Calculated properties

Within DFT-LDA, ordered Zr1.5Ti1.5Ga (P-6m2) (on the lattice of Zr3Ti3Sn2) (remark: doubtful: the average over energy may be far from the value at the Fermi level itself, and can even change the other way) is found to have a density of states within about 0.2 eV of the Fermi level of 1.023 states/eV per atom.

Sr4CuAuAs2 (I4mm) was studied in SevenNet-l3i5 (machine-learned potential), where its shear modulus (Hill average) equals 13.69 GPa, its Young's modulus (Hill average) equals 36.38 GPa, its highest zone-centre vibration of the computed cell equals 162.8 cm⁻¹, its energy relative to the P4/mmm order with 100% unlike pairs equals -6.041 meV/atom, its Poisson's ratio (Hill average) equals 0.329 and its longitudinal speed of sound in a polycrystal equals 3.103 km/s.

Within r2SCAN+rVV10+SOC, C18H14O2Se2 (P-1) (-0.75% biaxial strain in the (010) plane) (remark: doubtful) is found to have a hole mass (harmonic mean over directions) of 1.319 m_e.

Ba2FeIrO6 (P-3m1) was studied in PBE+U, where its largest spin moment on one atom equals 4.200 μB.

Within SevenNet-0 (machine-learned potential), La2CdO4 (Cmce) is found to have a highest zone-centre vibration of the computed cell of 533.6 cm⁻¹.

TiPt5P (P4/mmm) (+3% biaxial strain in the (001) plane) was studied in DFT (PBEsol), where its density of states within about 0.2 eV of the Fermi level equals 0.682 states/eV per atom, its energy relative to the unstrained cell equals 25.76 meV/atom and its mean in-plane stress, positive in tension equals 8.687 GPa.

Within DFT-LDA, CoNi4Si10 (C2/m) (-2% uniaxial strain along [001]) is found to have a calculated band gap of 0.00 eV.

Within rev-vdW-DF2, TeAsI (P3m1) is found to have a bulk modulus of 26 GPa.

Pt4Au3 (R3) was studied in r2SCAN-L (remark: doubtful: it includes the strain energy of another functional's geometry), where its formation energy equals 0.05 eV/atom.

Within DFT (PBEsol), Cs6RbKHg4P4 (Cm) is found to have an electron effective mass of 1.01 m_e.

Ag3CuAl4 (Pmmm) was studied in EAM (force field), where its volume equals 16.2 Å³/atom.

Within HSE06 hybrid DFT, Zr2MnS4 (Fd-3m) (spins alternating (001) planes) is found to have a density of states within about 0.4 eV of the Fermi level of 0.363 states/eV per atom and a largest spin moment on one atom of 4.274 μB.

ordered InSb0.5As0.5 (P-6m2) (at 1 GPa) was studied in r2SCAN meta-GGA, where its density of states within about 0.4 eV of the Fermi level equals 0.408 states/eV per atom.

Within HSE06 hybrid DFT, Sc4ZnC2Pb (P-6m2) is found to have a calculated band gap of 0.00 eV.

Within PET-OMat-S (machine-learned potential), PdCu5P (P4/mmm) is found to have a formation energy of -0.06 eV/atom.

GaIn4AsP4 (R3m) was studied in rMS-RPBEl, where its electron effective mass equals 0.06 m_e.

Within HSE06 hybrid DFT, MgHg2S3 (Cc) is found to have a volume of 24.8 Å³/atom.

Within DFT (PBEsol), CuWO3F2 (P2_1/m) is found to have a magnetic moment of 0.14 μB/atom.

C2H4O2SSe (Pc) (at 3 GPa) was studied in PET-OMat-S+D3(BJ) (machine-learned potential) (remark: without LO-TO splitting), where its highest zone-center phonon equals 3158 cm-1.

MgAu5Ag2 (I4/mmm) (+1.5% biaxial strain in the (100) plane) was studied in DFT (PBEsol), where its density of states within about 0.2 eV of the Fermi level equals 0.275 states/eV per atom, its energy relative to the unstrained cell equals 2.333 meV/atom and its mean in-plane stress, positive in tension equals 1.593 GPa.

Within DFT (PBEsol), HfTiCSi (Pm) (+3% biaxial strain in the (100) plane) is found to have a density of states within about 0.2 eV of the Fermi level of 0.405 states/eV per atom, an energy relative to the unstrained cell of 23.44 meV/atom and a mean in-plane stress, positive in tension of 8.586 GPa.

Within r2SCAN0, SnGe3Se3Te (Amm2) is found to have an onset of strong absorption (10 per μm) of 1.442 eV, a reflectance at 589 nm of 62.33 %, a refractive index at 589 nm of 6.856, an extinction coefficient at 589 nm of 3.330, a refractive index at 193 nm of 1.002 and an extinction coefficient at 193 nm of 2.091.

Cu2CrGaO4 (P-3m1) (spins up-up-down) was studied in DFT-LDA, where its largest spin moment on one atom equals 2.569 μB and its energy relative to the parallel start equals -40.10 meV per Cr atom.

Within DFT-LDA, Cs2NaVI6 (P-3m1) is found to have a volume of 37.4 Å³/atom.

CIN (R3m) was studied in r2SCAN+D3(BJ), where its volume equals 25.7 Å³/atom.

Within HSE06 hybrid DFT, PtAg3 (Pm-3m) (+2.4% shear strain between [001] and [110]) is found to have a calculated band gap of 0.00 eV.

Ir2CoAl4 (P4/mmm) (on the lattice of Cu2CoAl4) was studied in DFT (PBEsol), where its magnetic moment equals 0.04 μB/atom.

MgZnNa4Si2Se8 (Amm2) (at 3 GPa) was studied in DFT (PBEsol) (remark: doubtful), where its hole mass (harmonic mean over directions) equals 0.916 m_e.

Within HSE06 hybrid DFT, Mg2Hg6S5Se3 (P3m1) (-1.2% biaxial strain in the (11-20) plane) is found to have a calculated band gap of 0.38 eV.

In4GaAlAs6 (Cm) (+1.6% biaxial strain in the (001) plane, other dimensions held) was studied in DFT (PBEsol), where its energy relative to the unstrained cell equals 5.655 meV/atom and its mean in-plane stress, positive in tension equals 2.131 GPa.

Within r2SCAN meta-GGA, Sc5Bi4Te (I4/mmm) (on the lattice of Sc5Bi4Se) is found to have a mean distance to the nearest neighbour of 2.945 Å and a mean distance from the Te site to its 6 nearest neighbours of 2.956 Å.

Within rev-vdW-DF2, PbSi6C3 (R3m) is found to have a formation energy of 0.20 eV/atom.